DFT results

At the ωB97M-V//ωB97X-D3(BJ) level, the neutral loss of C2H4 from rearranged gaseous CH2FCH2⁺ yielding F⁺ (parent molecule: 2-fluoroethyl radical) (remark: not checked against measurements) shows an energy of dissociation at 0 K of 11.85 eV. According to ωB97M-V//ωB97X-D3(BJ), the gas-phase dissociation Zr(SiMe3)Cl3⁻ → ZrCl3 + SiMe3⁻ (remark: not checked against measurements) has an energy of dissociation at 0 K of 3.12 eV. At the ωB97M-V//ωB97X-D3(BJ) level, the gas-phase dissociation InH2(AsH3)⁻ → InH(AsH3) + H⁻ (remark: not checked against measurements) shows an energy of dissociation at 0 K of 2.12 eV. According to ωB97M-V//ωB97X-D3(BJ), the gas-phase dissociation SnHI⁻ → SnH + I⁻ (remark: not checked against measurements) has an energy of dissociation at 0 K of 1.26 eV. According to ωB97M-V//ωB97X-D3(BJ), the gas-phase dissociation BH(OEt)⁺ → BH + OEt⁺ (rearranged) (remark: not checked against measurements) has an energy of dissociation at 0 K of 5.24 eV. At the ωB97M-V//ωB97X-D3(BJ) level, the dissociation of gaseous TaF2Cl3⁺ into TaFCl3 and F⁺ (remark: not checked against measurements) shows an energy of dissociation at 0 K of 12.22 eV. At the ωB97M-V//ωB97X-D3(BJ) level, SbOF⁻(g) → SbF(g) + O⁻(g) (remark: not checked against measurements) shows an energy of dissociation at 0 K of 4.79 eV. According to ωB97M-V//ωB97X-D3(BJ), the fragmentation of gaseous SiCl3⁺ to SiCl2⁺ and a neutral Cl atom (remark: not checked against measurements) has an energy of dissociation at 0 K of 4.58 eV. According to ωB97M-V//ωB97X-D3(BJ), the fragmentation of gaseous PFCl2⁺ to PCl2⁺ and a neutral F atom (remark: not checked against measurements) has an energy of dissociation at 0 K of 3.38 eV. At the ωB97M-V//ωB97X-D3(BJ) level, the gas-phase dissociation BH(NH3)⁻ (in loosely held pieces) → B(NH3)⁻ (as loosely held pieces) + H (remark: not checked against measurements; the ion is at best metastable; a dipole-bound anion wouldn't show in this basis) shows an energy of dissociation at 0 K of -0.32 eV. At the ωB97M-V//ωB97X-D3(BJ) level, SiF2BrI⁻(g) → SiFBrI(g) + F⁻(g) (remark: not checked against measurements) shows an energy of dissociation at 0 K of 4.36 eV. At the ωB97M-V//ωB97X-D3(BJ) level, the gas-phase dissociation SnH3(NEt2)⁻ → SnH2(NEt2) + H⁻ (remark: not checked against measurements; the ion is at best metastable) shows an energy of dissociation at 0 K of 2.04 eV. According to ωB97M-V//ωB97X-D3(BJ), the gas-phase dissociation ZrCp2Cl⁺ → ZrCp2⁺ + Cl (remark: not checked against measurements) has an energy of dissociation at 0 K of 4.37 eV. At the ωB97M-V//ωB97X-D3(BJ) level, AsCl⁻(g) → As⁻(g) + Cl(g) (remark: not checked against measurements) shows an energy of dissociation at 0 K of 3.69 eV. According to ωB97M-V//ωB97X-D3(BJ), the gas-phase dissociation InHMe⁺ → InH⁺ + CH3 (remark: not checked against measurements) has an energy of dissociation at 0 K of 2.96 eV. At the ωB97M-V//ωB97X-D3(BJ) level, the gas-phase dissociation ZrCl2(NEtMe)⁺ (rearranged) → ZrCl2 + NEtMe⁺ (rearranged) (remark: not checked against measurements) shows an energy of dissociation at 0 K of 2.68 eV. At the ωB97M-V//ωB97X-D3(BJ) level, the gas-phase dissociation Hf(MeCp)(NMe2)2⁻ → Hf(NMe2)2⁻ + MeCp (remark: not checked against measurements; more diffuse functions might bind the anion more) shows an energy of dissociation at 0 K of 4.22 eV. According to ωB97M-V//ωB97X-D3(BJ), the dissociation of gaseous CF3SO3H⁺ into CF3SO3 and H⁺ (parent molecule: trifluoromethanesulfonic acid) (remark: not checked against measurements) has an energy of dissociation at 0 K of 6.71 eV. According to ωB97M-V//ωB97X-D3(BJ), the gas-phase dissociation InMe2(NEtMe)⁻ → InMe(NEtMe)⁻ + CH3 (remark: not checked against measurements) has an energy of dissociation at 0 K of 1.47 eV. According to ωB97M-V//ωB97X-D3(BJ), the gas-phase dissociation BF3(NH3)⁺ (in loosely held pieces) → BF2(NH3) + F⁺ (remark: not checked against measurements) has an energy of dissociation at 0 K of 14.22 eV. According to ωB97M-V//ωB97X-D3(BJ), the gas-phase dissociation GaEtCl2⁺ → GaEtCl + Cl⁺ (remark: not checked against measurements) has an energy of dissociation at 0 K of 7.65 eV. At the ωB97M-V//ωB97X-D3(BJ) level, MoFCl⁻(g) → MoF(g) + Cl⁻(g) (remark: not checked against measurements) shows an energy of dissociation at 0 K of 2.35 eV. At the ωB97M-V//ωB97X-D3(BJ) level, the gas-phase dissociation SiF2(NHMe)⁺ → SiF2 + NHMe⁺ (rearranged) (remark: not checked against measurements) shows an energy of dissociation at 0 K of 0.86 eV. According to ωB97M-V//ωB97X-D3(BJ), the gas-phase dissociation BMe2(StBu)⁻ → BMe2⁻ + StBu (remark: not checked against measurements; the ion is at best metastable) has an energy of dissociation at 0 K of 3.86 eV. At the ωB97M-V//ωB97X-D3(BJ) level, the gas-phase dissociation RuCl(NH2)⁺ → Ru(NH2)⁺ + Cl (remark: not checked against measurements) shows an energy of dissociation at 0 K of 2.82 eV. At the ωB97M-V//ωB97X-D3(BJ) level, the dissociation of gaseous MoHF2⁺ into MoF2 and H⁺ (remark: not checked against measurements) shows an energy of dissociation at 0 K of 7.13 eV. According to ωB97M-V//ωB97X-D3(BJ), the gas-phase dissociation HfCp(OMe)2⁻ → HfCp(OMe) + OCH3⁻ (remark: not checked against measurements; spin-contaminated; more diffuse functions might bind the anion more; the ion is at best metastable) has an energy of dissociation at 0 K of 3.42 eV. At the ωB97M-V//ωB97X-D3(BJ) level, the gas-phase dissociation SeOF2⁻ → SeOF + F⁻ (remark: not checked against measurements) shows an energy of dissociation at 0 K of 2.35 eV. At the ωB97M-V//ωB97X-D3(BJ) level, the gas-phase dissociation PH2(NMe2)⁺ → PH(NMe2)⁺ + H (remark: not checked against measurements) shows an energy of dissociation at 0 K of 1.94 eV. At the ωB97M-V//ωB97X-D3(BJ) level, the gas-phase dissociation AlCl3(NCMe)⁺ → AlCl2(NCMe)⁺ + Cl (NCMe: acetonitrile) (remark: not checked against measurements) shows an energy of dissociation at 0 K of 1.10 eV. At the ωB97M-V//ωB97X-D3(BJ) level, the dissociation of gaseous GeOI2⁺ into GeOI and I⁺ (remark: not checked against measurements) shows an energy of dissociation at 0 K of 2.77 eV. According to ωB97M-V//ωB97X-D3(BJ), the fragmentation of gaseous PbCl4⁺ to PbCl3⁺ and a neutral Cl atom (remark: not checked against measurements) has an energy of dissociation at 0 K of 0.74 eV.